Simulation summary

compound & space group & system & method & surface energy [J/m²] \\
\hline
Sr₄SnSe₅ (strontium tin selenide) & I4, No. 79 & (130) facet, Sr₄SnSe₅ termination above Sr₄SnSe₅ & r2SCAN+rVV10 & 0.5 \\
CuZn₂IrO₆ (copper zinc iridium oxide) & P2₁/c, No. 14 & (102̄) facet, a half-occupied layer of Cu termination above O & r²SCAN & 1.0 \\